Calculated properties

According to r2SCAN, Zr5Ta4C5N4 (space group #164) (without spin polarization) has a formation enthalpy of -1.21 eV atom⁻¹.
At the HSE06 level, GeS2 (space group #137) shows a calculated smallest direct band-gap energy E_g,dir of 2.47 eV and a bandgap calculated with spin–orbit coupling (SOC) of 2.24 eV. Experiment gives GeS2 (amorphous) an optical gap of 3.07 eV.
At the r2SCAN level, NbNi5 (space group #216) shows a calculated density of 9.21 g/cm³, an E_compound − E_competing phases of 11 meV atom⁻¹, a cohesive energy of 5.13 eV atom⁻¹ and a total DOS at the Fermi energy of 0.59 per eV per atom.
According to the study of a defect (r²SCAN+rVV10, against HSE06's band edges), interstitial H in BeAl2SbAsTe (space group P3m1) has a defect formation energy at mid-gap under the most favorable growth conditions of 1.14 eV.
According to RPBE, the (001) facet of NiCu3 (space group #65) has an E_ads(H) from RPBE of -0.10 eV.
According to r2SCAN, Ti2GeC MAX phase (space group P63/mmc) has an atomic volume of 13.3 Å³ per atom.
At the r2SCAN level, TlBa2Ga3Te2Se6 (space group #10) shows an atomic volume of 32.1 Å³ per atom.
At the r²SCAN+rVV10 level, the (001) surface of RbKPbSnBr2Cl4 (space group P21/m) shows an E_surf of 0.20 J m-2.
At the r2SCAN level, AlO (space group #194) shows a formation enthalpy of -2.45 eV atom⁻¹.
According to r2SCAN, La2TmRu2 (space group #139) has a calculated density of 9.80 g/cm³ and a total DOS at the Fermi energy of 0.762 per eV per atom.
According to r2SCAN, NaReO4 (space group I41/a) has a B_0 of 32 GPa.
According to the study of a defect (r²SCAN+rVV10, against HSE06's band edges), interstitial H in chalcopyrite BeSnAs2 has a defect formation energy at mid-gap under the most favorable growth conditions of 2.04 eV.
At the r2SCAN level, Sc7Pd40AlSn8 (space group #139) shows a calculated band gap E_g of 0.00 eV.
At the r²SCANh level, a neutral Se monovacancy in Li7BiSe2 (space group #72) shows a change in net spin moment caused by a single vacancy of 0.00 Bohr magnetons.
At the r2SCAN level, Sr3LaAl2Ta2O12 (space group #224) shows a calculated band gap E_g of 0.00 eV.
At the r²SCAN+rVV10 level, interstitial H in CaYSbTe (space group #123) shows a H binding energy (one added atom) of -1.08 eV, an excess volume of the cell with one added H atom over the pristine cell of 0.3 Å³ and a net spin moment change of the simulation cell after inserting one hydrogen atom of 0.00 Bohr magnetons.